Computed values

Q: What does r2SCAN meta-GGA give for PbI2 in Fm-3m?
A: The bulk elastic modulus is 28 GPa.
As measured, PbI2 (CdI2 type, P-3m1) has a bulk modulus of 15.44 GPa (298 K, adiabatic, Hill average of single-crystal elastic constants, Brillouin scattering).